First-principles data

Within r2SCAN + SOC, hole transport in Ca2ZnO3 (Cmc21) is found to have an absolute Seebeck coefficient S(T = 300 K) at doping level N = 1e+18 cm⁻³ of 773 uV/K, an absolute Seebeck coefficient S(T = 300 K) at doping level N = 1e+19 cm⁻³ of 574 uV/K, an absolute Seebeck coefficient S(T = 300 K) at doping level N = 1e+20 cm⁻³ of 376 uV/K and an absolute Seebeck coefficient S(T = 300 K) at doping level N = 1e+21 cm⁻³ of 173 uV/K.

Within HSE06 + SOC, n-type carriers in Ba2SnTe2S2 (P21/m) is found to have an absolute Seebeck coefficient S(T = 300 K) at doping level N = 1e+18 cm⁻³ of -413 uV/K, an absolute Seebeck coefficient S(T = 300 K) at doping level N = 1e+19 cm⁻³ of -222 uV/K, an absolute Seebeck coefficient S(T = 300 K) at doping level N = 1e+20 cm⁻³ of -78 uV/K and an absolute Seebeck coefficient S(T = 300 K) at doping level N = 1e+21 cm⁻³ of -32 uV/K.

N-type carriers in AgGa(SeO4)2 (C2/m) was studied in r2SCAN + SOC, where its absolute Seebeck coefficient S(T = 300 K) at doping level N = 1e+18 cm⁻³ equals -384 uV/K, its absolute Seebeck coefficient S(T = 300 K) at doping level N = 1e+19 cm⁻³ equals -195 uV/K and its absolute Seebeck coefficient S(T = 300 K) at doping level N = 1e+20 cm⁻³ equals -60 uV/K.

Within HSE06 + SOC, n-type carriers in In2AlAsSe3 (Cm) is found to have an absolute Seebeck coefficient S(T = 300 K) at doping level N = 1e+18 cm⁻³ of -257 uV/K, an absolute Seebeck coefficient S(T = 300 K) at doping level N = 1e+19 cm⁻³ of -97 uV/K and an absolute Seebeck coefficient S(T = 300 K) at doping level N = 1e+20 cm⁻³ of -27 uV/K.

Within r2SCAN + SOC, hole transport in Ag2MgScF7 (Imm2) (remark: The holes are so heavy that they may hop rather than move in bands, which the calculation assumes) is found to have an absolute Seebeck coefficient S(T = 300 K) at doping level N = 1e+18 cm⁻³ of 790 uV/K, an absolute Seebeck coefficient S(T = 300 K) at doping level N = 1e+19 cm⁻³ of 592 uV/K, an absolute Seebeck coefficient S(T = 300 K) at doping level N = 1e+20 cm⁻³ of 393 uV/K and an absolute Seebeck coefficient S(T = 300 K) at doping level N = 1e+21 cm⁻³ of 194 uV/K.

Electrons in Ga2SeS2 (Imm2) was studied in HSE06 + SOC, where its absolute Seebeck coefficient S(T = 300 K) at doping level N = 1e+18 cm⁻³ equals -309 uV/K, its absolute Seebeck coefficient S(T = 300 K) at doping level N = 1e+19 cm⁻³ equals -133 uV/K and its absolute Seebeck coefficient S(T = 300 K) at doping level N = 1e+20 cm⁻³ equals -47 uV/K.

Within HSE06 + SOC, hole transport in Bi3SeS3 (P21/m) is found to have an absolute Seebeck coefficient S(T = 300 K) at doping level N = 1e+18 cm⁻³ of -2 uV/K, an absolute Seebeck coefficient S(T = 300 K) at doping level N = 1e+19 cm⁻³ of -2 uV/K, an absolute Seebeck coefficient S(T = 300 K) at doping level N = 1e+20 cm⁻³ of -2 uV/K and an absolute Seebeck coefficient S(T = 300 K) at doping level N = 1e+21 cm⁻³ of -9 uV/K.

Within r2SCAN + SOC, electrons in zircon-type ScPO4 (I41/amd) is found to have an absolute Seebeck coefficient S(T = 300 K) at doping level N = 1e+18 cm⁻³ of -820 uV/K, an absolute Seebeck coefficient S(T = 300 K) at doping level N = 1e+19 cm⁻³ of -622 uV/K, an absolute Seebeck coefficient S(T = 300 K) at doping level N = 1e+20 cm⁻³ of -423 uV/K and an absolute Seebeck coefficient S(T = 300 K) at doping level N = 1e+21 cm⁻³ of -224 uV/K.